HfZrO₄ (P-4m2, no. 115) | GW (G0W0@PBE) | calculated smallest valence-to-conduction band gap at the same k-point 5.906 eV
HgCl (I4/mmm), +2% biaxial strain in the (100) plane, other dimensions held | HSE06@PBE | calculated smallest valence-to-conduction band gap at the same k-point 3.650 eV
ZrSn₃C₄ (P-43m, no. 215), +1% uniaxial strain parallel to [001] | HSE06@PBE | calculated smallest valence-to-conduction band gap at the same k-point 3.044 eV
KSrLaTeO₆ (F-43m, no. 216) | GGA-PBE | calculated smallest valence-to-conduction band gap at the same k-point 2.285 eV
LuAl3O6 (R-3) | HSE06@PBE | calculated smallest valence-to-conduction band gap at the same k-point 6.760 eV
Ge2PBr, sheet | HSE06@PBE | calculated smallest valence-to-conduction band gap at the same k-point 1.818 eV
SnSiO₄ (Pnc2, no. 30) | HSE06@PBE | calculated smallest valence-to-conduction band gap at the same k-point 4.473 eV
PbZnSSe (P3m1), on the lattice of PbCdSSe | HSEsol | calculated smallest valence-to-conduction band gap at the same k-point 2.354 eV